Simulation summary

Compound; Symmetry; Method; Volume [Å³/atom]
ordered In1.5Al0.5NAs; Pm; DFT (PBEsol); 22.1
Na2AgI2Cl; Immm; r2SCAN meta-GGA; 28.9
TiCo3Ni5; Imm2; EAM (force field); 11.6
Na2InRhSe4; P2/m; DFT (PBEsol); 22.0